compound; space group; functional; electron band mass [m_e]
LuYO3; P3m1; SCAN; 0.80